Calculated properties

RuOF2 adsorbed on Ru(0001)
functional: rev-vdW-DF2
remark: some starts fell apart, so it may be short-lived
shortest bond from adsorbate Ru to surface Ru: 2.33 Å
shortest bond from adsorbate F to surface Ru: 2.13 Å
shortest bond from adsorbate O to surface Ru: 2.04 Å
longest Ru-F bond length within the adsorbate: 2.06 Å
Ru-O bond length within the adsorbate: 1.97 Å